Calculations on a freestanding ZrO2 membrane with (100) faces and 6 cation layers, derived from the polar oIII polymorph (Pca2_1) (polar axis c, 1×2 cell, bare, doped with 1 Al for Zr and 1 F for O per 51 Å² cell, dopants in the second cation layer) with r²SCAN+rVV10 (remark: not checked against measurements) yield a shortest aluminum–fluorine distance of 1.86 angstrom and a mean per-bond change in bond vector at large distances from the dopants of 0.01 angstrom.
Calculations on an isolated slab with 6 metal-atom layers built from bulk P21/c HfO2 in the (001) orientation (2×1 cell, bare, doped with 1 Al for Hf and 1 F for O per 53 Å² cell, dopants in the middle layers) with r²SCAN+rVV10 (remark: not checked against measurements) yield a shortest aluminum–fluorine distance of 2.34 angstrom and a mean per-bond change in bond vector at large distances from the dopants of 0.02 angstrom.